crystal, system, theory, remark, minimum Al–N bond length [Å], longest Al-N bond distance [Å], interatomic distance of the Al-O bond (substrate to adsorbate) [Å]
bare AlN(10-10), "surface Al atom (bonded to 3 N, and to O of the adsorbate; level with the adsorbate-free surface's top heavy atom; one of 2 alike) beside reacted HCOOH (split into CHO2 (on Al) and H (on N)), coverage 1.08 per nm²", r2SCAN+rVV10, other products may be lower, 1.80, 1.90, 1.87